Simulation summary

We ran r2SCAN on the hexagonal Hf4GeC2P (11-20) surface (No. 187) (6.6 Å thick film) and found that its surface energy is 2.4 J/m2.
We ran r2SCAN on neutral palladium on the hafnium site in trigonal AlNiPdHf (No. 164) (32-atom supercell) and found that its mean outward shift of the defect site's first shell of neighbours is -0.025 Å and its largest shift of a host atom is 0.105 Å.
When trigonal Al2GaN2P (No. 156) is calculated with MACE-MPA-0 (machine-learned potential), the bulk modulus is 128 GPa.
When rhombohedral ZnNi2Co (No. 166) is calculated with PBEsol, the longitudinal speed of sound in a polycrystal is 5.817 km/s, the transverse speed of sound in a polycrystal is 3.028 km/s and the elastic Debye temperature is 454.4 K.
We ran HLE17 on a neutral aluminum vacancy (site 1 of 2) in tetragonal ordered In0.25Ga0.25Al0.5N (No. 112) (32-atom supercell) and found that its net spin moment of the cell is 2.994 μB and its largest spin moment on one atom is 0.552 μB.
We ran LDA on the monoclinic Ag2Ca3Ge4 (010) surface (No. 12) (6.5 Å thick film) and found that its theoretical band gap is 0.0 eV.
When a substitutional tin impurity at the germanium site in beta-MoGe2 (1 out of 18) is calculated with GAM, the density of states within about 0.4 eV of the Fermi level is 0.228 states/eV per atom.
We ran SOGGA on the (001) surface of Mg5In2Sn2 (C2/m) (6.2 Å film) (remark: doubtful) and found that its density of states within about 0.2 eV of the Fermi level is 0.469 states/eV per atom.
We ran r2SCAN on neutral interstitial helium in orthorhombic MoNbTa2B4 (No. 38) (24-atom supercell) and found that its largest shift of a host atom is 0.125 Å.
We ran PET-OMat-S (machine-learned potential) on monoclinic Cu3Pd8 (No. 12) and found that its volume is 14 Å³/atom.
We ran PBEsol on tetragonal Ga2PdSc3 (No. 123) and found that its bulk modulus is 96 GPa.
When the tetragonal TaCrC2 (110) surface (No. 123) (6.5 Å thick film) is calculated with LDA (remark: doubtful), the work function is 4.4 eV.